Calculated properties

compound; symmetry; case; theory; result
CrIr5Mo2; Amm2; -; DFT (r2SCAN); volume 14 Å³ per atom
In4MgNi; Cmcm; (1 5 0)-oriented surface, treated as non-magnetic; r²SCAN+rVV10; work function 4.2 eV
AlSc3Zn2; Cmmm; (0 1 0)-oriented surface; r²SCAN+rVV10; work function 3.8 eV
In2SSn; I-42d; -; hybrid DFT (HSE06); theoretical least direct gap 0.21 eV